First-principles data

Experimentally, PbSnS2 (Pnma) has an optical gap of 1.05 eV. With HSE06, we obtain for PbSnS2 [Cm, no. 8] a calculated bandgap energy of 0.78 eV.

With PET-OMAD-S (machine-learned potential), we obtain for Y2ZnGa3Al4 [P-4m2, no. 115] a formation energy of -0.37 eV atom⁻¹.

With DD-RSH-CAM, we obtain for In3GaAlP5 [Cm] (at 6 GPa) a calculated bandgap energy of 2.09 eV.

With HSE06, we obtain for HfCuZn [Immm, no. 71] a N(E) within ~0.2 eV of EF of 0.602 states/eV per atom.

With WC, we obtain for Sr2MnSnO6 [I4/m, no. 87] (+2.4% biaxial strain in (001), no Poisson relaxation) a magnetic moment per atom of 0.30 μ_B/atom.

With rVV10, we obtain for WMoSSe3 [Pmn21, no. 31] an atomic volume of 20.7 Å³ per atom.

Calculations on SrMg2PtGa [I4mm, no. 107] with r2SCAN yield a mass density of 5.801 g/cm³, an average nearest-neighbour interatomic distance of 2.750 angstrom, a cell length a of 4.412 angstrom, a lattice constant c of 11.79 angstrom and a mean distance d_avg of the 5 nearest atoms from the Pt site of 2.662 angstrom.

Calculations on InAl4P5 [I-4m2, no. 119] with r2SCAN+D3(BJ) yield a directional harmonic mean hole mass ⟨1/mh*⟩⁻¹ of 0.363 mₑ.

With PBEsol, we obtain for Rh2Cd3AuZn6 [I4mm, no. 107] a N(E) within ~0.4 eV of EF of 0.310 states/eV per atom and an ω_max(Γ) of the simulation cell of 232.8 cm-1.

Calculations on LiMgLaPd2 [I-4m2] with OFR2 yield a formation energy of -0.60 eV atom⁻¹.

With PBEsol, we obtain for Rb2SeO2F4 [I4/mmm, no. 139] (remark: doubtful) a directional harmonic mean hole mass ⟨1/mh*⟩⁻¹ of 5.950 mₑ.

Calculations on wurtzite beryllium selenide [P63mc, no. 186] ((11-20) in-plane biaxial strain of +3%) with PBEsol yield an E_strain of 15.03 meV/atom and a mean biaxial stress (tension positive) of 5.059 GPa.

Calculations on Na2MnGeS4 [I-4] with HISS yield an average electron effective mass of 1.01 mₑ.

With optPBE-vdW, we obtain for Cs2Ca2SbAs [P4mm, no. 99] an atomic volume of 40.6 Å³ per atom.

Calculations on InBP2 [R3m, no. 160] (ε_[1-100] = +1.2%, uniaxial) with HSE06 yield a calculated lowest direct bandgap of 0.809 eV.

With MS1, we obtain for InAl2AsBi2 [P3m1, no. 156] a formation energy of -0.06 eV atom⁻¹.

With PET-OMat-S (machine-learned potential), we obtain for Ti3NbNi2 [Fmm2] a formation energy of -0.27 eV atom⁻¹.

Calculations on HgSn4S5 [R-3m, no. 166] with LDA (remark: doubtful: it includes the strain energy of another functional's geometry) yield a formation energy of -0.45 eV atom⁻¹.

Calculations on Ga5Al3N7As [P3m1, no. 156] with mBEEF (remark: doubtful: it includes the strain energy of another functional's geometry) yield a formation energy of -0.73 eV atom⁻¹.

With PBEsol, we obtain for LiZnNO4 [I-4, no. 82] a Hill-averaged shear modulus GH of 33.03 GPa, an aggregate Young's modulus Y (VRH) of 87.55 GPa, a single-crystal elastic constant C11 of 135.4 GPa, a single-crystal elastic constant C12 of 54.99 GPa and a single-crystal elastic constant C13 of 68.04 GPa.

With PBEsol, we obtain for Ba3Sc2ZrS5O4 [P1] a formation energy of -2.47 eV atom⁻¹.

Calculations on HfSn2GeO8 [Cmmm, no. 65] with r2SCAN yield a directional harmonic mean hole mass ⟨1/mh*⟩⁻¹ of 1.700 mₑ.

With LC-ωPBE, we obtain for CaHgCl2 [R-3m, no. 166] (strained +3.38% in shear between [0001] and [11-20]) a calculated lowest direct bandgap of 8.135 eV.

With r2SCAN+D3(BJ), we obtain for delafossite YCuO2 [R-3m, no. 166] (ε_[11-20] = -1%, uniaxial) an atomic volume of 15.1 Å³ per atom.

Calculations on 1T-germanium(II) iodide ((0001) in-plane biaxial strain of -0.75%) with r2SCAN+rVV10 yield an E_strain of 0.634 meV/atom and a mean biaxial stress (tension positive) of -0.391 GPa.

Calculations on PoO2 (polonium(IV) oxide) [Fm-3m, no. 225] ((001) in-plane biaxial strain of +1%) with PBEsol yield a lowest Γ-point phonon frequency excluding acoustic modes (imaginary reported as negative) of 110.2 cm-1.

Experimentally, unstrained BP (zinc blende, F-43m) has a band gap of 2.0 eV. With HSE06, we obtain for wurtzite boron monophosphide [P63mc, no. 186] (-3% biaxial strain in (0001), no Poisson relaxation) a calculated bandgap energy of 1.34 eV.

With r2SCAN, we obtain for HfZr2Co3Zn3In3 [Imm2, no. 44] ((001) in-plane biaxial strain of +0.5%) an E_strain of 0.272 meV/atom and a mean biaxial stress (tension positive) of 0.548 GPa.

With r2SCAN, we obtain for CuWS4 [P2/c, no. 13] a lowest Γ-point phonon frequency excluding acoustic modes (imaginary reported as negative) of 52.47 cm-1.

With AM05, we obtain for Mn5Si [Cmmm] (at 4 GPa) a magnetic moment per atom of 0.51 μ_B/atom.

With LDA, we obtain for InGa2AlSb4 [Amm2, no. 38] ((100) in-plane biaxial strain of -3%) an atomic volume of 28.3 Å³ per atom.

With WC, we obtain for WP (tungsten monophosphide) [I41md, no. 109] a N(E) within ~0.2 eV of EF of 0.541 states/eV per atom and an avg. Fermi velocity vF of 4.724 10⁵ m/s.